DFT results

An O atom (bonded to 2 In and 1 Zn; 3.39 Å from the defect) at an O vacancy (charge 0; the missing O was bonded to 4 In; nearest metals In at 1.7 Å, In at 1.9 Å, In at 2.4 Å, In at 2.7 Å and In at 3.6 Å) in amorphous indium gallium zinc oxide with an atomic ratio of In:Ga:Zn = 2:1:1 was studied in HSE06 on r²SCAN geometries (remark: such values missed their lab check; a learned potential made the glass), where its quadrupole coupling C_Q of ¹⁷O equals -3.37 MHz.
Within r2SCAN meta-GGA, an oxygen divacancy in monoclinic IGZO in #10 (Ga and Zn ordered in rows, charge 0, on the O site with 2 Ga at 1.88 to 2.15 Å and 2 Zn at 1.97 Å) (remark: the vacancy's electrons may be shared out unevenly) is found to have a Bader charge of Ga (mean over 2 atoms 1.6 Å from the defect's centre) of 1.10 e, a Bader charge of O (mean over 4 atoms 2.5 Å from the defect's centre) of -1.29 e, a Bader charge of Zn (mean over 4 atoms 2.6 Å from the defect's centre) of 1.10 e, a Bader charge of O (mean over 2 atoms 3.4 Å from the defect's centre) of -1.30 e and a Bader charge of O (mean over 4 atoms 4.1 Å from the defect's centre) of -1.28 e.
oxygen-vacancy–chlorine complex near the interface of an amorphous Al₂O₃ film on amorphous InGaZnO₄ (6.4 Å into the amorphous InGaZnO4 from interface 1) was studied in HSE06 hybrid DFT (remark: one site in one model; a metastable level; the glass itself may hold the carrier; includes a wider rearrangement of the stack; this method missed its lab check), where its transition level above valence band of amorphous InGaZnO4 (+2/+1) equals 0.96 eV.
Within a collision-limit estimate on CCSD(T)//PBE0-D3(BJ), the gas-phase reaction MoF5(NEtMe) → MoF5 + NEtMe (remark: not checked against measurements) is found to have a log10 of an upper bound on the high-pressure rate constant in s⁻¹ (200 °C) of -4.6, a log10 of an upper bound on the high-pressure rate constant in s⁻¹ (300 °C) of -0.3 and a log10 of an upper bound on the high-pressure rate constant in s⁻¹ (400 °C) of 2.7.
gaseous GeF3(OH) (name: trifluoro(hydroxy)germane) was studied in binary-encounter-Bethe (BEB) theory on Hartree-Fock orbitals with an ωB97M-V threshold (remark: not checked against measurements), where its electron-impact ionization rate coefficient (Maxwellian electrons, kT = 2 eV) equals 1.2e-17 m³/s, its electron-impact ionization rate coefficient (Maxwellian electrons, kT = 3 eV) equals 2.2e-16 m³/s, its electron-impact ionization rate coefficient (Maxwellian electrons, kT = 5 eV) equals 2.8e-15 m³/s and its electron-impact ionization rate coefficient (Maxwellian electrons, kT = 10 eV) equals 2.5e-14 m³/s.
Within r²SCAN+rVV10, the (2×1)-reconstructed Si₀.₅Ge₀.₅(100) surface with every dimer atom capped by a single H, after adsorbing 13.1 × 10¹⁴ O atoms/cm² (1.23 nm² cell) (remark: a rebuilt layer, which a real surface needn't reach; from a provisional projection; one random arrangement of the alloy) is found to have a mean ICOHP of the intact back bonds to Ge, Si before the modification (surface Si bonded to 1 O of the added atoms) of -5.43 eV and a mean ICOHP of the intact back bonds to Ge, Si after the modification (surface Si bonded to 1 O of the added atoms) of -5.65 eV.
A Ga atom (neighbours O at 1.85, 1.86, 1.91 and 1.94 Å; H at 1.95 Å; nearest metal In at 2.99 Å; 1.92 Å from the defect) at an O vacancy holding one H (charge 0; as H on metal; the missing O was bonded to 2 Ga and 1 Zn; nearest metals Ga at 1.9 Å, Zn at 1.9 Å, Ga at 2.5 Å, Ga at 3.2 Å and In at 3.4 Å) in amorphous indium gallium zinc oxide with an atomic ratio of In:Ga:Zn = 1:3:2 was studied in r2SCAN meta-GGA (remark: not checked against measurements; a learned potential made the glass; this method's Ga and In couplings were 30 to 70% too small in two measured radicals; the isotropic part lacks core polarization; this form is never the stable one in HSE06), where its isotropic ⁶⁹Ga hyperfine coupling equals 80.8 MHz, its principal ⁶⁹Ga hyperfine value (smallest in size) equals 76.8 MHz, its principal ⁶⁹Ga hyperfine value (middle in size) equals 77.0 MHz and its principal ⁶⁹Ga hyperfine value (largest in size) equals 88.7 MHz.
dissociation of adsorbed SiBrCl₂ into SiBrCl* and Cl* on Si-terminated C54 TiSi₂(111) was studied in harmonic transition-state theory on RPBE//rev-vdW-DF2, where its log10 of the forward rate constant in s⁻¹ (200 °C) equals 11.2, its log10 of the forward rate constant in s⁻¹ (300 °C) equals 11.4, its log10 of the forward rate constant in s⁻¹ (400 °C) equals 11.6 and its log10 of the backward rate constant in s⁻¹ (300 °C, per site at unit coverages) equals 11.9.
SiH3(NiPr2) adsorbed on α-cristobalite SiO2(101) with 4.9 Si-CH3 per nm² (coverage 0.61 per nm², intact) was studied in r²SCAN+rVV10, where its deformation energy of the surface equals 0.01 eV, its deformation energy of the adsorbate equals 0.01 eV, its interaction energy of the deformed adsorbate and surface equals -0.44 eV and its nonlocal dispersion term of the adsorption energy equals -0.33 eV.
Within ωB97X-D3(BJ), gaseous Te(SH)2 (name: bis(sulfanyl)tellurium) is found to have a Te-S distance (center to ligand) of 2.358 Å and a S-Te-S angle of 102 degrees.
gaseous Fe(CO)3⁺ (quartet, cation of: tricarbonyliron) was studied in ωB97X-D3(BJ), where its Hirshfeld charge on the Fe atom equals 0.39 e, its least positive Hirshfeld charge on one carbonyl ligand equals 0.20 e, its most positive Hirshfeld charge on one carbonyl ligand equals 0.21 e, its Hirshfeld spin population on the Fe atom equals 2.93, its lowest Hirshfeld spin population on one carbonyl ligand equals 0.02 and its highest Hirshfeld spin population on one carbonyl ligand equals 0.03.
Al(N(CH3)2)3 adsorbed on Al/Ir-terminated IrAl(110) was studied in RPBE//rev-vdW-DF2 (remark: the same calculation in rev-vdW-DF2 missed its lab check), where its adsorption energy (negative if bound) equals -1.10 eV and its formation energy (against Al(s), CH4(g), NH3(g) and H2(g)) equals 5.36 eV.
tetragonal YNi₂Si₂ in #139 ((001) top surface, current along [100], single crystal with fully diffuse surfaces) was studied in r²SCAN + a Boltzmann size-effect model (remark: not checked against measurements; its bulk resistivity comes from a calculation that missed its lab check), where its square-wire resistivity at 295 K (5 nm wide) equals 47.8 μΩ cm, its square-wire resistivity at 295 K (10 nm wide) equals 34.2 μΩ cm and its square-wire resistivity at 295 K (20 nm wide) equals 27.3 μΩ cm.
Within PBEsol ΔSCF on r²SCAN+rVV10 geometries, an N atom (bonded to 2 C, and to Al of the surface) of intact adsorbed pyridine on amorphous Al2O3 with 7.2 F per nm² (coverage 0.90 per nm²) (remark: not checked against measurements; one small patch, and a learned potential made the glass; the surface is metastable, as it has a lower form) is found to have a core-level N 1s binding-energy shift (relative to N bonded to 2 C in gaseous pyridine) of 2.11 eV.
Within LAK on r²SCAN geometries, an O atom (bonded to 2 In and 3 Zn; 3.38 Å from the defect) at an O vacancy (charge 0; the missing O was bonded to 2 In and 1 Zn; nearest metals Zn at 1.7 Å, In at 1.7 Å, In at 2.1 Å, In at 3.2 Å and In at 3.4 Å) in non-crystalline In-Zn oxide of metal composition In:Zn = 1:1 (remark: such values missed their lab check; a learned potential made the glass; the sign means little, as η is near 1) is found to have a quadrupole coupling C_Q of ¹⁷O of -1.72 MHz.
Within r2SCAN meta-GGA, an In atom (neighbours O at 2.12, 2.13, 2.18, 2.21, 2.29 and 2.39 Å; nearest metal Ga at 3.25 Å; 4.34 Å from the defect) at interstitial H (charge 0; as H on metal; nearest metals Ga at 2.1 Å, Ga at 2.5 Å, In at 2.5 Å, Ga at 2.6 Å and Ga at 3.1 Å) in non-crystalline In-Ga oxide of metal composition In:Ga = 1:2 (remark: a learned potential made the glass; this form is never the stable one in HSE06) is found to have a net s spin on the atom (in its PAW sphere) of 0.001 electrons, a net p spin on the atom (in its PAW sphere) of 0.002 electrons and a net d spin on the atom (in its PAW sphere) of 0.001 electrons.
The H-S pair (interstitial H and S off-centre on a vacant Al site) in Al in Fm-3m (108-site supercell, 2.65 Å apart, sharing 2 host neighbours, H beside 4 Al, S beside 3 Al) was studied in RPBE on rescaled r²SCAN geometries (remark: not checked against measurements; takes r2SCAN's k-mesh correction, which is too large for this functional; may include binding to the vacancy beside S), where its binding energy (positive if they attract) equals 0.111 eV.
The reaction [C2H3O2]* + MoO2Cl2 → Cl* + [C2H3O2]MoO2Cl* at a full inhibitor layer of acetic acid (bound by AcOH → C2H3O2* + ½ H2; 7.6 per nm²) on bare Ru(0001) surface (1.57 nm² cell) was studied in r²SCAN+rVV10 (remark: not checked against measurements; a lower path may exist; an unconfirmed saddle; the adsorbed precursor is ionized, so this holds only at about one per cell), where its activation barrier (from the adsorbed state) equals 1.52 eV.
Within r2SCAN meta-GGA, brittle cleavage parallel to the (110) crystallographic plane of cubic nickel monoaluminide in #221 (cut between atomic planes 2.02 Å apart, with Ni and Al outermost on both sides) (remark: not checked against measurements) is found to have a relaxed work of separation (both faces together, in the 1×1 cell) of 3.57 J/m², a rigid work of separation (both faces together, unrelaxed) of 3.74 J/m², a peak traction (in rigid separation) of 27.9 GPa, an opening at the peak traction of 0.52 Å and a rigid work of separation per broken bond of 0.34 eV.
Ge-Sn bond breaking by HF(aq) in GeSn modeled as a GeH₃-SnH₃ cluster (3 further explicit waters, etchant at 1 mol/L, direct path with no adduct) was studied in r²SCAN-D4/SMD//B3LYP-D4 (remark: this method missed its lab check), where its Gibbs energy of the reactant complex relative to the separated reactants (25 °C) equals 29.8 kJ/mol, its Gibbs energy of the first transition state relative to the separated reactants (Ge-F forms, Ge-Sn breaks and 2 H transfers, 25 °C) equals 132.8 kJ/mol, its Gibbs energy of the intermediate relative to the separated reactants (with the bond broken and a new group on the center, 25 °C) equals 116.4 kJ/mol, its Gibbs energy of the second transition state relative to the separated reactants (2 H transfers, 25 °C) equals 132.5 kJ/mol and its Gibbs energy of the product complex relative to the separated reactants (25 °C) equals 51.6 kJ/mol.
Within RPBE//rev-vdW-DF2, SiH adsorbed on Ru/Si-terminated CsCl-type RuSi(110) (remark: the same calculation in rev-vdW-DF2 missed its lab check) is found to have a formation energy (against SiH4(g) and H2(g)) of -0.09 eV.
A nitrogen interstitial defect in monoclinic hafnium dioxide (charge +1, atom: Hf with 7 O at 2.05 to 2.30 Å and 1 N at 2.45 Å, 2.4 Å from the defect) was studied in HSE06 ΔSCF on r²SCAN geometries (remark: such values missed their lab check, which had only other elements; the frozen core may make Hf's shifts 10 to 20% too large), where its core-level Hf 4f binding-energy shift (relative to the perfect crystal) equals 0.12 eV.
Na-for-W substitution in amorphous W₄N (mean over sites) was studied in RPBE on r²SCAN geometries (remark: not checked against measurements; a learned potential made the glass; some hops differ from the host atom's; only 1 site gave a value; sites were chosen for an easy hop of the host's atom), where its binding energy to a neighbouring W vacancy (positive if they attract) equals 1.58 eV.
Within r²SCAN ΔSCF on HSE06 geometries, an O atom (bonded to 1 Si at 1.60 Å and 1 Al at 1.73 Å with an angle of 109°; 4.7 Å from the defect's centre; 0.5 Å into the amorphous Al2O3 from the interface) at an O vacancy (charge 0; 1.7 Å into the amorphous SiO2 from the interface) in a stack of a-Al₂O₃/a-SiO₂ stack (remark: atoms' shifts narrowly missed their lab check; one small model of the interface) is found to have a core-level O 1s binding-energy shift (relative to the same atom without the defect) of 0.03 eV.